At the PBEsol + Landauer transport level, Sn at the Σ5 symmetric tilt GB in bcc W with boundary plane (210) and tilt axis [001] (substituting for W, 1.11 solute atoms per nm²) (remark: the same calculation in r2SCAN missed its lab check on pure metals' clean boundaries; may not be converged) shows an impurity-induced excess boundary resistance (resistance × area) of 0.040 fΩ m², a RA of 1.37 fΩ m², a R̄ of 56.2 % and a Landauer–Büttiker conductance per unit area of 0.4093 ×10¹⁵ S/m².
At the LAK + Landauer transport level, Al substituting for Si at the (101) twin boundary in MnP-type NiSi (0.99 solute atoms per nm²) (remark: the same calculation in r2SCAN missed its lab check on pure metals' clean boundaries; a lower structure may exist; may not be converged) shows an impurity-induced excess boundary resistance (resistance × area) of 0.21 fΩ m², a RA of 1.97 fΩ m², a R̄ of 54.9 % and a Landauer–Büttiker conductance per unit area of 0.2791 ×10¹⁵ S/m².
At the PBEsol + SOC + Landauer transport level, the C-decorated Σ3(112)/[1-10] STGB in fcc-Ir (interstitial, 1.38 solute atoms per nm²) (remark: the same calculation in r2SCAN missed its lab check on pure metals' clean boundaries; may not be converged) shows an impurity-induced excess boundary resistance (resistance × area) of -0.020 fΩ m², a RA of 0.582 fΩ m², a R̄ of 52.5 % and a Landauer–Büttiker conductance per unit area of 0.9026 ×10¹⁵ S/m².
At the LAK + Landauer transport level, Ag solute at the Σ9 (114)[1-10] STGB in fcc Cu (substituting for Cu, 3.69 solute atoms per nm²) (remark: the same calculation in r2SCAN missed its lab check on pure metals' clean boundaries; a lower structure may exist; may not be converged) shows an impurity-induced excess boundary resistance (resistance × area) of 0.017 fΩ m², a RA of 0.139 fΩ m², a R̄ of 13.6 % and a Landauer–Büttiker conductance per unit area of 0.9764 ×10¹⁵ S/m².
At the PBEsol + Landauer transport level, P substituting for Ru at the Σ7 (321)[-111] symmetric tilt grain boundary in CsCl-type RuAl (3.0 solute atoms per nm²) (remark: the same calculation in r2SCAN missed its lab check on pure metals' clean boundaries; the solute changed the boundary's structure; may not be converged) shows an impurity-induced excess boundary resistance (resistance × area) of 0.5 fΩ m², a RA of 1.57 fΩ m², a R̄ of 68.2 % and a Landauer–Büttiker conductance per unit area of 0.4350 ×10¹⁵ S/m².
At the LDA + Landauer transport level, Mn at the grain boundary of a Σ7 (321)[-111] symmetric tilt bicrystal of bcc Mo (substituting for Mo, 2.69 solute atoms per nm²) (remark: the same calculation in r2SCAN missed its lab check on pure metals' clean boundaries; the solute changed the boundary's structure; the functionals differ widely on the added resistance; what a magnetic solute adds depends strongly on the functional; the functionals differ on the solute's moment; may not be converged; its magnetic state is unsure) shows an impurity-induced excess boundary resistance (resistance × area) of 0.013 fΩ m², a RA of 0.741 fΩ m², a R̄ of 48.1 % and a Landauer–Büttiker conductance per unit area of 0.6485 ×10¹⁵ S/m².
At the r²SCAN + Landauer transport level, W substituting for Sc at the Σ11 (113)[1-10] symmetric tilt grain boundary of L1₂ Al3Sc (0.9 solute atoms per nm²) (remark: this method missed its lab check on pure metals' clean boundaries; may not be converged) shows an impurity-induced excess boundary resistance (resistance × area) of 0.020 fΩ m², a RA of 1.76 fΩ m², a R̄ of 50.2 % and a Landauer–Büttiker conductance per unit area of 0.2849 ×10¹⁵ S/m².
At the r²SCAN + Landauer transport level, Ni substituting for Ti at the (113) twin boundary in C54 TiSi2 (1.4 solute atoms per nm², with a the shortest axis and c the longest) (remark: this method missed its lab check on pure metals' clean boundaries; may not be converged) shows an impurity-induced excess boundary resistance (resistance × area) of 0.1 fΩ m², a RA of 1.78 fΩ m², a R̄ of 51.6 % and a Landauer–Büttiker conductance per unit area of 0.2906 ×10¹⁵ S/m².
According to r²SCAN + Landauer transport, the Mo-decorated Σ3(112)/[1-10] STGB in fcc-Rh (substituting for Rh, 1.41 solute atoms per nm²) (remark: this method missed its lab check on pure metals' clean boundaries; the solute hardly binds there; the solute's site lies off the boundary plane; may not be converged) has an impurity-induced excess boundary resistance (resistance × area) of 0.039 fΩ m², a RA of 0.407 fΩ m², a R̄ of 48.5 % and a Landauer–Büttiker conductance per unit area of 1.191 ×10¹⁵ S/m².
According to r²SCAN + Landauer transport, substitutional Ru on the Mo site at the (112)[1-10] symmetric tilt grain boundary of C11b MoSi2 (2.44 solute atoms per nm²) (remark: this method missed its lab check on pure metals' clean boundaries; may not be converged; sensitive to the cell, as the crystal has few channels) has an impurity-induced excess boundary resistance (resistance × area) of 19.4 fΩ m², a RA of 34.3 fΩ m², a R̄ of 81.7 % and a Landauer–Büttiker conductance per unit area of 0.02383 ×10¹⁵ S/m².
According to LAK + Landauer transport, interstitial nitrogen in the (112)[1-10] symmetrical tilt boundary of θ-phase CuAl2 (1.21 solute atoms per nm²) (remark: the same calculation in r2SCAN missed its lab check on pure metals' clean boundaries; may include another fault beside the boundary; a lower structure may exist; may not be converged) has an impurity-induced excess boundary resistance (resistance × area) of 0.162 fΩ m², a RA of 0.774 fΩ m², a R̄ of 43.0 % and a Landauer–Büttiker conductance per unit area of 0.5554 ×10¹⁵ S/m².
According to LAK + Landauer transport, Cl solute at the Σ7(0001) twist GB in hcp Ru (substituting for Ru, 2.26 solute atoms per nm²) (remark: the same calculation in r2SCAN missed its lab check on pure metals' clean boundaries; the solute changed the boundary's structure; may not be converged) has an impurity-induced excess boundary resistance (resistance × area) of 0.034 fΩ m², a RA of 0.667 fΩ m², a R̄ of 53.0 % and a Landauer–Büttiker conductance per unit area of 0.7955 ×10¹⁵ S/m².